Crystal; Case; Method; Remark; Overall reaction energy, separated reactants to separated products [eV]; Overall reaction energy at the most favorable site found, separated reactants to separated products [eV]; Reaction energy with products still adsorbed, relative to the separated reactants [eV]
hydroxylated (101) surface of α-cristobalite SiO2 with 4.9 single silanol groups nm⁻²; etch step (*O)3SiF + HF(g) + NH3(g) → (*O)2SiF2 + *OH + NH3(g) (HF breaking the Si-O back bond, with NH3 as the proton's relay), 1.63 nm² cell; r²SCAN+rVV10; not checked against measurements; 0.05; -0.47; -0.61